With PET-OMat-S (machine-learned potential), we obtain for Ti4Ta2CN [P-3m1] a cell volume per atom of 14 Å³/atom.
Calculations on FeGa3 [P42/mnm] (+2.4% (001) biaxial strain) with GGA-PBEsol (remark: doubtful: the gap is so narrow that the bands may be inverted) yield a CBM effective mass of 0.99 m_0.
With GGA-PBE, we obtain for Fe2Pt3Pd3 [P-4m2] a cell volume per atom of 15 Å³/atom.
Calculations on Ca2SbNbO6 [P4/mmm] with MACE-MPA-0 (machine-learned potential) yield a cell volume per atom of 14 Å³/atom.
With mBJ, we obtain for Ta2O5 [Pbam] a CBM effective mass of 0.82 m_0.
With GGA-PBEsol, we obtain for TlGaF4 [I-4m2] (remark: without LO-TO splitting) a highest optical phonon frequency at Γ of 576 cm⁻¹.
With r²SCAN, we obtain for RuFe [Cm] (+1% (001) biaxial strain) (remark: doubtful) an average DOS within approximately ±0.2 eV of the Fermi level of 1.418 states/eV per atom.
Calculations on SnSi4 [Cm] (-1.2% (001) biaxial strain) with GFN1-xTB (tight binding) yield a cell volume per atom of 23 Å³/atom.